Computed values

Task: estimate the RPBE result for NbNiPt [Imm2, #44].
Answer: formation energy -0.50 eV per atom

Task: estimate the revPBE result for Cd2MgSe4Zn [Imm2, #44] (remark: doubtful: it includes the strain energy of another functional's geometry).
Answer: formation energy -0.77 eV per atom

Task: estimate the PBEsol result for Zn2ScAl3O8 [R-3m].
Answer: formation energy -2.77 eV per atom

Q: What does PBE give for AsO4W [I41/a, #88] (remark: doubtful: it includes the strain energy of another functional's geometry)?
A: The formation energy is -1.37 eV per atom.